DFT results

Pca2₁ ZrO2 with Ba on 6.25% and Nb on 12.5% of the cation sites (σ = 0, one Zr26Nb4Ba2O64 SQS supercell, coherent polarization reversal with polar/spacer layer exchange) was studied in DFT-LDA (remark: not checked against measurements), where its polarization switching barrier equals 36.5 meV per formula unit, its total energy change on polarization reversal with the dopant configuration frozen equals -0.9 meV per formula unit and its spontaneous polarization Ps (half the switched charge along c) equals 52.6 μC/cm2. Pca2₁ HfO2 with Al on 6.25% and Ta on 6.25% of the cation sites ((001) film with εxx = εyy = 0% in the film plane, one Hf28Al2Ta2O64 SQS supercell, all polar units switched together via the tetragonal phase) was studied in r²SCAN+rVV10 (remark: not checked against measurements; the tetragonal structure is distorted), where its polarization switching barrier equals 56.0 meV per formula unit, its total energy change on polarization reversal with the dopant configuration frozen equals 2.3 meV per formula unit and its spontaneous polarization Ps (half the switched charge along c) equals 49.1 μC/cm2.